When LaAgBiO (#129) is calculated with r2SCAN, the reflectance dip wavelength is 610 nm and the dip reflectance is 20 %.

We ran r2SCAN+rVV10 on Ba7SrPd3 (#8) and found that its ⟨V_Bader⟩(Ba) is 50.0 Å^3, its ⟨V_Bader⟩(Sr) is 40.4 Å^3 and its ⟨V_Bader⟩(Pd) is 43.9 Å^3.

When Fr6At2Br3 (#12) is calculated with r2SCAN+rVV10, the ρ × λ (worst axis) is 419 ×10⁻¹⁶ Ω m² and the spin polarization of the current is -58 %.

We ran r2SCAN+rVV10 on Tl2Sr2USe6 (C2/m) and found that its average partial charge on thallium by Bader partitioning is 0.57 e, its average partial charge on strontium by Bader partitioning is 1.50 e, its average partial charge on uranium by Bader partitioning is 1.99 e and its average partial charge on selenium by Bader partitioning is -1.02 e.